Calculated properties

[learned potential, on a structure that it relaxed and DFT didn't] ordered Hf0.5Zr0.5Ag(0 0 1) (No. 99), slab: large: adsorption energy of H by a learned potential, on a structure that it relaxed and DFT didn't = -0.19 eV, adsorption energy of OH by a learned potential, on a structure that it relaxed and DFT didn't = -0.82 eV, adsorption energy of H less that of OH by a learned potential, on a structure that it relaxed and DFT didn't = 0.63 eV
[r²SCAN] Cl6LuTm(0 0 1) (No. 5): adsorption energy of CO by the try's functional = -0.02 eV
[r²SCAN+D4] I2NbSeTe (No. 2): formation energy = -0.6 eV per atom
[r²SCAN] N4NaSi6 (No. 9), neutral vacant nitrogen site, N-rich conditions: formation energy = 4.6 eV
[r²SCAN, from the Fermi surface] ordered HfGa0.5Al0.5 (No. 109): mean plasma frequency = 3.48 eV
[r²SCAN] ThHfSi2O8 (I-4m2): volume = 12 Å³ per atom
[r²SCANh] Ge7N32RuSr32 (No. 5): theoretical band gap = 0.7 eV
[r²SCAN+rVV10] BiCEu2 (No. 9): largest atomic moment = 6.79 μB, magnetisation = 1.53 T, size of the spin polarisation at Fermi level = 100 %, lead of parallel spins over the best other order = 7 meV per magnetic atom
[r²SCAN] Ge16MoSi32Sn15(0 0 1) (No. 81): surface energy = 1.0 J/m²
[r²SCAN] BiCd2Pb3(1 0 5) (No. 141): work function = 3.9 eV
[r²SCAN+rVV10] AcCsTe2 (No. 166): density = 5.59 g/cm³, energy above competing phases = -110 meV/atom, cohesive energy = 4.17 eV/atom
[r²SCAN] O6Tl2W(1 0 1) (No. 136): surface energy = 0.8 J/m²
[r²SCAN+rVV10] H3NO4 (No. 146): bulk modulus = 18 GPa
[r²SCAN] As2O5Sc2Sr3Zn2(1 0 1) (No. 139): surface energy = 0.9 J/m²
[r²SCAN+rVV10] B6ErHoOs (No. 55): shear modulus = 212 GPa, Young's modulus = 485 GPa
[r²SCAN] La2Sc2SnGeO (C2/m): shear modulus = 50 GPa, Young's modulus = 123 GPa